We ran DFT-r2SCAN on an O atom (bonded to 2 Ga and 1 Zn; 3.81 Å from the defect) at an O vacancy holding one H (charge +1; as H on metal; the missing O was bonded to 2 In and 1 Zn; nearest metals In at 2.1 Å, Zn at 2.5 Å, Zn at 2.6 Å, In at 2.7 Å and Zn at 3.2 Å) in non-crystalline In–Ga–Zn oxide with [In]:[Ga]:[Zn] = 2:1:2 (remark: not checked against measurements; a learned potential made the glass; without the cell's charged background, about 0.2 eV higher per unit of positive charge; with the core hole its sign may differ) and found that its O 1s binding energy shift in the initial-state approximation, relative to the O mean in the pristine film is 0.28 eV and its change in the atom's initial-state O 1s binding energy on introducing the defect is 0.00 eV.
We ran rev-vdW-DF2 on the band of the symmetric C-H stretch of CH3 bonded to C (one mode per cell) at the reacting site before the step O-H* + O-ZnEt* → (O)2Zn* + C2H6 (earlier: ZnEt2 binds at O-H and loses Et as C2H6) on a-InGaZnO4 surface at a coverage of 6.9 OH/nm² (1.2 nm² cell) (remark: one small patch, and a learned potential made the glass) and found that its ⟨d⟩ of the stretching bonds is 1.104 Å.